Within r2SCAN molecular dynamics, the recoil ejection of Si from the surface of bare NiSi(010), in the setting Pnma, whose b is the shortest axis (kick 25° from the outward normal at a random open azimuth to the Si atom, which has 4 Si-Ni and 1 Si-Si bonds to the surface and lies 0.01 Å below the highest atom, 1.13 nm² cell at 0 K, one trajectory after a recoil of 9.137 eV) is found to have a mag. moment on the Si (atomic spheres, 71.06 fs) of 0.52 μB, a mag. moment on the Si (atomic spheres, 90.51 fs) of 0.54 μB and a mag. moment on the Si (atomic spheres, 113 fs) of 0.56 μB.